First-principles data

an O vacancy near the interface of amorphous HfO2 on amorphous SiO2 (0.8 Å into the amorphous SiO2 from interface 1) was studied in TASK (remark: one site in one model; a nearby site is lower; a lower state of another sort isn't counted; the same calculation in HSE06 missed its lab check), where its thermodynamic transition level ε(+2/0) relative to the valence band maximum of amorphous HfO₂ equals 1.26 eV.